La2Os (space group Pnma), (011) surface
functional: DFT (r2SCAN)
work function: 2.44 eV

stannite-type CdCu2SiTe4
functional: HSEsol
volume: 27.2 Å³ per atom

monoclinic Sc14K4S21(001) slab (space group C2/m)
functional: DFT-PBEsol
work function: 1.13 eV

trigonal InS2(11-21) slab (space group P-3m1)
functional: optB86b-vdW
remark: perhaps lowered by a distortion
surface energy: 0.48 J/m²

monoclinic SnMnCa2O6 (space group P21/c)
functional: r²SCAN+U
largest atomic moment: 2.64 μB
magnetisation: 0.31 T
lead of parallel spins over the best other order: 3 meV per magnetic atom

orthorhombic CuLiO2 (space group Cmcm)
functional: r²SCAN+U
shear modulus: 41 GPa
Young's modulus: 108 GPa

Mg8CdMo15O32 (space group Cm)
functional: r²SCAN+U
volume: 12.2 Å³ per atom

trigonal CuTe (space group P-3m1), treated as non-magnetic
functional: DFT (r2SCAN)
density: 6.48 g/cm³
cohesive energy: 3.07 eV/atom
states at Fermi level: 0.666 per eV per atom
expt.: CuTe (Pmmn): cohesive energy 578 kJ/mol (heats of formation); CuTe (orthorhombic, Pmmn): density 7.09 g/cm³ (298 K)